{"formula": "Ca2NO3P", "sg": "Pnma, orthorhombic", "case": "(100) slab, O-terminated, with Ca beneath, from the bulk band edges", "xc": "DFT-HSE06", "electron affinity (EA) [eV]": -0.93}
{"formula": "Rb3Sb2Br9", "sg": "P-3m1", "case": "(10-10) surface, ending in RbBr over 2 Br, from the bulk band edges", "xc": "r²SCAN+rVV10", "electron affinity (EA) [eV]": 3.42}